LAK ΔSCF on r2SCAN geometries gives an In atom (neighbours O at 2.08, 2.10, 2.26, 2.30 and 2.61 Å; H at 1.83 Å; nearest metal In at 3.44 Å; 1.83 Å from the defect) at interstitial H (charge -1; as H on metal; nearest metals In at 1.8 Å, In at 1.9 Å, Zn at 3.0 Å, In at 3.2 Å and Ga at 3.2 Å) in a-In–Ga–Zn–O with cation ratio In:Ga:Zn = 3:2:1 (remark: not checked against measurements; a learned potential made the glass; usually not the lowest form at this charge; includes a lasting rearrangement of the glass; without the cell's charged background, about 0.2 eV higher per unit of positive charge) an indium 3d core-level binding energy minus its mean value in the film without defects of 0.09 eV. HSE gives Ge on Si's site next to interstitial H in beta-Si3N4 (space group P63/m) (net spin 1 μB at charge -2 and 0 μB at charge -3, in a metastable form at charge -3) (remark: it has rearranged away from the named sites; one charge is never the lowest (negative U); the pair isn't bound at some charges; such barriers missed their lab check, and real ones can be far lower) an electron capture barrier Eb (classical, CCD, initial charge state q = -2) of 0.27 eV and a Marcus barrier for electron capture in charge state -2 of 0.25 eV. rev-vdW-DF2 gives MeOH adsorbed on bare TaC(100) (coverage 0.78 per nm², intact) a shortest bond from adsorbate O to surface Ta of 2.32 Å. HSE06 (partly with r2SCAN force constants) + T-matrix and Boltzmann transport gives Fe replacing Ga in beta-Ga2O3 (octahedrally coordinated Ga site, +1 charge state, spin with 2 unpaired electrons, without carrier scattering, 1e20 cm⁻³ defects, averaged over crystal directions) (remark: the same calculation in r2SCAN missed its lab check on dopants that give free carriers; the defect's scattering is probably a little low; leaves out scattering by the defect's spin or reorientation; the change in the bonds probably reaches beyond the atoms calculated; probably a little high, from the phonon mesh) a reduction in lattice thermal conductivity at 300 K of 4.8 % and an additional thermal resistivity at 300 K of 3.1 m K/kW. DD-PBE0 on HSE06 geometries gives Ba on Hf's site next to S on O's site in monoclinic HfO2 (space group P21/c) (charge +1, spin 1/2, on the O site with 3 Hf at a mean 2.08 Å, about C1 symmetry, nucleus: Hf with 6 O at 2.02 to 2.22 Å and 1 S at 2.48 Å, 2.48 Å from the atom with the most spin) (remark: this charge is never the stable one; the isotropic part lacks core polarization) an isotropic hyperfine coupling constant of ¹⁷⁷Hf of -12.7 MHz and an axial part (A∥ − A_iso)/2 of the ¹⁷⁷Hf hyperfine tensor of -0.93 MHz. PBEsol on r2SCAN geometries predicts that Be diffusion via vacancies in NiSi (space group No. 62) (substitutional on the Si site, paired with a Si vacancy, b < a < c setting) (remark: not checked against measurements; activation energies built on it missed their lab check) has a migration energy along [010] of 1.05 eV, an upper limit on the migration energy for diffusion in all three dimensions of 1.58 eV and an E_saddle,max (solute hops) − E_min (solute–vacancy pair) of 1.05 eV. DD-r2SCAN gives an interstitial H atom paired with W replacing Hf in HfZrO4 (space group No. 7) (spin-polarized, total moment 2 μB at charge state +1 and 1 μB at charge state 0, not the lowest-energy structure but a metastable one at charge state +1) (remark: a lower electronic state was found; one vibration describes it poorly; such values missed their lab check) a SHR in charge state +1, from the geometry of charge state 0 of 39, an effective vibrational energy ħΩ of the charge +1 state along the +1/0 configuration coordinate of 85 meV and an effective vibrational energy ħΩ of the charge 0 state along the +1/0 configuration coordinate of 92 meV. r2SCAN ΔSCF on r2SCAN+rVV10 geometries gives an N atom (in C5H4N; bonded to 2 C, and to Pt of the surface) of reacted pyridine (split into C5H4N (on O and Pt) and H (on Pt)) on (2×2) phase of fcc-site O on Pt(111) at 1/4 ML coverage (surface concentration Γ = 0.94 nm⁻²) (remark: not checked against measurements; other products may be lower) a core-level N 1s binding-energy shift (relative to N bonded to 2 C in gaseous pyridine, after adding the adsorbate-free surface's work function) of -0.02 eV, an initial-state part of the N 1s shift (relative to N bonded to 2 C in gaseous pyridine, after adding the adsorbate-free surface's work function) of 2.97 eV and a final-state (screening) part of the N 1s shift (relative to N bonded to 2 C in gaseous pyridine, after adding the adsorbate-free surface's work function) of -2.99 eV. r2SCAN ΔSCF on r2SCAN+rVV10 geometries gives a Hf atom (bonded to 4 Cl, and to 2 O of the surface) of intact adsorbed HfCl4 on hydroxylated anatase TiO2(001) slab with 4.7 terminally bound OH per nm² of surface (surface concentration Γ = 0.78 nm⁻²) (remark: not checked against measurements; the real surface's full reconstruction is left out; less sure for a transition metal in a compound) a Hf 4f7/2 BE shift from Hf with 4 bonded Cl neighbors in HfCl4 vapor of -1.35 eV, an initial-state contribution to the Hf 4f7/2 core-level shift relative to Hf bonded to 4 Cl in gas-phase HfCl4 of -0.01 eV and an electronic relaxation part of the hafnium 4f7/2 XPS shift, referenced to Hf attached to 4 Cl in HfCl4 vapour of -1.34 eV. GGA-PBEsol gives Co substituted for Si at the (101) twin boundary in TiSi2 (C54 structure) (2.49 solute atoms per nm², with a the shortest axis and c the longest) (remark: the functionals differ on the solute's moment) a magnetic moment at the Co solute site of 0.72 Bohr magnetons. r2SCAN molecular dynamics predicts that one impact of a neutral 35 eV Ar atom on monolayer WSe2 (θi = 0°, aim point 0.1 Å off the centre of the largest gap between the top atoms, impact parameters 1.81 Å and 1.94 Å to two Se atoms at the top, T = 0 K) (remark: one trajectory, not a mean) has a final kinetic energy of the remaining atoms after 384 fs of 9.56 eV, a potential-energy increase ΔEp in the final frame, at 384 fs of 13.01 eV and an energy transferred to the surrounding solid, modelled by damping, over the full 384 fs trajectory of 2.07 eV. r2SCAN+rVV10 gives a shorted capacitor of polar (Pca21) Hf0.5Zr0.5O2 (001) between Mo(110) electrodes (8 cation planes thick, ordered alloy, bcc Mo strained to fit the film, single domain, polarization counted from cubic fluorite, with Ge in place of all the outermost cations at its top interface, polarized away from the top interface, at the interface that the polarization points toward) (remark: not checked against measurements; an interface reacted; the film became distorted at an interface; the film reconstructed here) a N_contacts/A for O(film)–Mo(electrode) of 11.4 per nm², a shortest O(film)–Mo(electrode) distance of 2.10 Å, a mean contact distance d(O_film–Mo_electrode) of 2.17 Å, a N_contacts/A for Hf(film)–Mo(electrode) of 13.9 per nm², a shortest Hf(film)–Mo(electrode) distance of 2.81 Å and a mean contact distance d(Hf_film–Mo_electrode) of 3.32 Å. HSE06 on r2SCAN geometries predicts that an In atom (neighbours O at 2.03, 2.07, 2.15, 2.22 and 2.37 Å; nearest metal In at 3.24 Å; 2.33 Å from the defect) at an O vacancy (charge +2; the missing O was bonded to 3 In; nearest metals In at 2.3 Å, In at 2.7 Å, In at 2.8 Å, Zn at 2.9 Å and Zn at 3.0 Å) in indium zinc oxide (amorphous, 2 In per 1 Zn) (remark: such values missed their lab check, which had only other elements; a learned potential made the glass; includes a lasting rearrangement of the glass) has a ¹¹⁵In C_Q of -382 MHz and a quadrupole asymmetry parameter η of 0.16. rev-vdW-DF2 predicts that the reaction Rh(acac)(cod)* → Rh(cyclo[CH2CH2CHCHCH2CHCHCH])(acac)* + H* on Rh(111) precovered with 11.4 Al per nm² (1.57 nm² cell, acac: acetylacetonate, cod: 1,5-cyclooctadiene) (remark: this method missed its lab check on clean surfaces' barriers; the layer has a lower arrangement that the search missed; the search may have missed a lower arrangement of the layer) has a transition-state energy relative to the gas-phase reactant of -2.73 eV. r²SCAN gives a silicon vacancy (V_Si) near the interface of SiO2 with (110)-oriented Si0.75Ge0.25 coherently strained to silicon (in the Si0.75Ge0.25, 0.8 Å away from interface 1, site bonded to 1 oxygen and 3 silicon atoms) (remark: one site in one model; one charge is only metastable; includes a wider rearrangement of the stack; a charge may be bound only by the small cell; the same calculation in HSE06 missed its lab check) an ε(+1/0) − E_VBM, Si0.75Ge0.25 of -0.21 eV. TASK predicts that a regular Ge-Ge bond with added H near the interface of nitrided GeO2 on Ge(001) (at a depth of 1.1 Å in the Ge from interface 2) (remark: one site in one model; the passivant doesn't stay bonded at the defect; the defect moves or rebonds away from this site; its depth differs with its charge; the same calculation in HSE06 missed its lab check) has an Et − Ev (+1/-1), Ge of 0.25 eV. HSE predicts that Hg replacing Si in zinc blende SiGe (space group No. 216) (an ordered alloy, charge +1, spin 3/2, about Td symmetry, nucleus: Si with 4 Ge at 2.40 Å, 6.8 Å from the atom with the most spin, mean of 12 alike, the higher in isotropic coupling's size of 2 such) (remark: the ground state is unsure; probably depends on the cell's size; sensitive to the k-mesh) has a spin density integrated over the atom's Voronoi cell of 0.001 electrons and a d-orbital spin population in the atom's PAW sphere of 0.001 electrons. HSE06-D3(BJ)//r2SCAN+rVV10 gives the reaction O-H* + SiH3(NiPr2) → O-SiH3* + HNiPr2 (first ligand exchange) on α-quartz SiO2(0001) with 9.7 geminal silanols per nm² (1.44 nm² cell) (remark: not checked against measurements) an adsorption energy before reaction (negative if bound) of -0.66 eV, a reaction energy after desorption of the gaseous product, relative to the separated reactants of -0.60 eV, an E(adsorbed products) − E(separated reactants), before desorption of -0.90 eV and a desorption energy of the gas-phase product of 0.31 eV. PBE0-D3(BJ)//ωB97X-D3(BJ) predicts that the gas-phase ion-pair formation e⁻ + NiH(dmamp) → Ni(dmamp)⁺ + H⁻ + e⁻ (dmamp: 1-dimethylamino-2-methyl-2-propoxo) (remark: not checked against measurements) has an Eth (thermochemical, 0 K) of 8.42 eV. LAK on r2SCAN geometries predicts that a Zn atom (neighbours O at 1.93, 1.99, 2.00, 2.18 and 2.33 Å; nearest metal Ga at 2.97 Å; 5.13 Å from the defect) at an O vacancy (charge +1; the missing O was bonded to 3 Ga; nearest metals Ga at 1.9 Å, Ga at 2.1 Å, Ga at 2.9 Å, Ga at 3.0 Å and Zn at 3.5 Å) in gallium zinc oxide (amorphous, 5 Ga per 1 Zn) (remark: not checked against measurements; a learned potential made the glass; the isotropic part lacks core polarization; this form is never the stable one in HSE06) has a ⁶⁷Zn Fermi contact coupling constant of 12.2 MHz, a smallest-magnitude principal component of the zinc-67 hyperfine interaction of 11.5 MHz, a ⁶⁷Zn hyperfine coupling Ayy (intermediate-magnitude principal value) of 11.6 MHz and a zinc-67 principal hyperfine parameter A of largest magnitude of 13.6 MHz. HSE gives Al on Si's site next to Al on Si's site in ZrSiO4 (space group I41/amd) (charge -1, spin 1/2, about Cs symmetry, nucleus: Al with 4 O at 1.70 to 1.81 Å, part of the defect, 1.81 Å from the atom with the most spin) (remark: this charge is never the stable one; the isotropic part lacks core polarization) an isotropic hyperfine parameter a for ²⁷Al of -21.6 MHz and a ²⁷Al dipolar hyperfine coupling b (A∥ = a_iso + 2b) of 1.41 MHz. r2SCAN+rVV10//rev-vdW-DF2 gives acac loss from adsorbed Ru(acac)2(CO)2, giving Ru(acac)(CO)2* and acac*, over Ru(0001) at a precoverage of 23.9 B atoms per nm² (1.59 nm² cell, acac: acetylacetonate) (remark: the same calculation in rev-vdW-DF2 missed its lab check on clean surfaces' barriers; the surface itself rearranges; the search may have missed a lower arrangement of the layer; only an estimate, as no saddle converged; the clean surface's value is doubtful; it binds differently on the clean surface) a ΔΔE_TS (covered − clean, each vs. gas phase) of 2.83 eV. HSE06-D3(BJ)//r2SCAN+rVV10 with a ωB97M-V cluster correction predicts that the etch step (*Ge)SiI3 + HF(g) → *GeH + SiI3F(g) (HF breaking the last Si-Ge back bond) on H/Ge(111) at a coverage of one H on every top-layer Ge atom (periodic slab with a lateral area of 1.25 nm²) (remark: not checked against measurements) has a reactant adsorption energy (negative if bound) of -0.19 eV, a relative energy of the separated products (separated reactants = 0) of -0.38 eV, a reaction energy ΔEr (free reactants to adsorbed products, desorption excluded) of -0.87 eV and a desorption energy E_des of the volatile product of 0.49 eV. HSE gives V_Si + 3 H near the Si4O5N2/Si(001) interface (at a depth of 1.0 Å in the Si from interface 1) (remark: one site in one model; this method missed its lab check) an A_iso(29Si) of the atom with the highest spin population, q = 0 of -300.9 MHz.